* a free-standing (001) film of 6 cation layers cut from antipolar orthorhombic (Pbca) ZrO2, indexed on a 10.1 × 5.3 × 5.1 Å cell, bare, doped with 2 Al for Zr and 1 O vacancy per 53 Å² cell, dopants in the outermost cation layer: LDA on r2SCAN+rVV10 geometries (remark: not checked against measurements) ΔE_sol vs. corundum and monoclinic ZrO2 0.176 eV per Al, doping-induced shift of the dopant-side vacuum level relative to the far-side vacuum level -0.03 eV